First-principles data

GaN, complex of Li in an interstitial position and Cd on the Ga site, charge 0 by DFT-r2SCAN (remark: such values missed their lab check) -> mean initial-state N 1s binding energy shift of 2 atoms at 1.7 Å from the defect centre, relative to the pristine crystal -0.31 eV, initial-state N 1s core-level shift ΔEB with respect to the perfect crystal for the atom at 2.7 Å from the defect centre 0.21 eV, initial-state N 1s core-level shift ΔEB with respect to the perfect crystal for the atom at 2.8 Å from the defect centre 0.28 eV, initial-state N 1s core-level shift ΔEB with respect to the perfect crystal for the atom at 2.9 Å from the defect centre -0.61 eV, initial-state N 1s core-level shift ΔEB with respect to the perfect crystal for the atom at 3.0 Å from the defect centre -0.52 eV, mean initial-state N 1s binding energy shift of 2 atoms at 3.7 Å from the defect centre, relative to the pristine crystal 0.14 eV